formula & space group & system & theory & result \\
\hline
AgCa$_{2}$Si$_{3}$(111) & Fmmm & - & RPBE & adsorption energy of whole N2 in RPBE -0.11 eV \\
arsenopyrite FeAsS(11$\bar{1}$) & - & non-spin-polarized & r²SCAN & surface energy 1.54 J/m² \\
Mg2NbN3 & P21/c & - & r²SCAN & shear modulus 133 GPa; Young's modulus 315 GPa \\
TaCuO$_{3}$ & R$\bar{3}$c & - & HSE & least vertical distance from the electrons' band to the next, near its edge, in HSE06, up to 5 eV 0.03 eV \\